First-principles data

With DD-PBE0 on HSE06 geometries, we obtain for a Si atom occupying a Ga lattice site complexed with a Cd atom occupying a Ga lattice site (SiGa–CdGa) in wurtzite GaN (charge +1, spin 1/2, about C1 symmetry, nucleus: Ga with 4 N at 1.92 to 1.99 Å, 1.95 Å from the atom with the most spin) (remark: the isotropic part lacks core polarization) an isotropic hyperfine parameter a(⁶⁹Ga) of -86.4 MHz and an axial hyperfine coupling constant b of ⁶⁹Ga (with A∥ = a + 2b) of 1.56 MHz.